We ran r2SCAN on Ca<sub>5</sub>Pd in #62 and found that its shortest Ca–Pd distance is 2.90 angstrom.

We ran r2SCAN+U+rVV10 on KMnTiCl<sub>6</sub> in #15 and found that its average electron effective mass is 18.00 mₑ.

We ran r2SCAN on the 119Sn Mössbauer effect in ZnCrSnS<sub>4</sub> in #74 and found that its chemical isomer shift of tin relative to SnO<sub>2</sub> or CaSnO<sub>3</sub> is 2.30 mm/s, its Sn Mössbauer ΔE<sub>Q</sub> is 0.15 mm/s, its V<sub>zz</sub>(Sn) is -1.74 ×10²¹ V/m² and its asymmetry parameter η of the Sn EFG tensor is 0.34.

When Tl<sub>2</sub>SeOF<sub>4</sub> in #63 is calculated with r2SCAN+rVV10 shifted to the HSE06 gap, the direct absorption onset at α = 1 μm⁻¹ is 4.48 eV, the theoretical energy difference ΔE (absorption onset minus band gap) is 0.02 eV, the direct absorption onset at α = 10 μm⁻¹ is 5.09 eV, the direct-transition absorption coefficient α(589 nm) is 0.00 per μm and the photovoltaic efficiency limit of a 0.5 μm film from direct optical transitions is 0.0 %.

When K2Y2US6 in C2/m is calculated with HSE06, the theoretical energy gap is 2.8 eV.

We ran HSE06 on Ag<sub>2</sub>Bi<sub>2</sub>NpS<sub>6</sub> in #12 and found that its theoretical energy gap is 1.5 eV.

We ran HSE06 on SrCrF5 in C2/c and found that its largest magnitude of the magnetisation integrated over one Cr-centred atomic sphere is 2.40 μB.

We ran r2SCAN on La<sub>3</sub>ScMg<sub>4</sub> in #123 and found that its net magnetization is 0.028 T and its Fermi-level spin polarization is 9 %.

When C<sub>15</sub>H<sub>11</sub>Br<sub>2</sub>N<sub>3</sub>Zn in #15 is calculated with r2SCAN+rVV10, the electron effective mass in a direction tilted 10 degrees from the c axis is 3.6 mₑ, the m<sub>e</sub>*[010] is 6.5 mₑ and the electron effective mass at 10° from the normal to the bc plane is 9.7 mₑ.

When C8H8Cl2CoN4S2 in C2/c is calculated with r2SCAN+rVV10, the theoretical energy gap is 1.7 eV.

We ran r2SCAN+rVV10 shifted to the HSE06 gap on CaLaAuSe3 in Cmcm and found that its n<sub>∞</sub> is 2.78, its optical dielectric constant is 7.73, its refractive index at 589 nm is 3.18, its double refraction at long wavelengths is 0.052, its double refraction for 589 nm light is 0.154 and its direct absorption onset at α = 1 μm⁻¹ is 2.08 eV.

When HfZr<sub>2</sub>Se<sub>4</sub> in #12 is calculated with r2SCAN, the density of states at the Fermi level is 0.38 per eV per atom.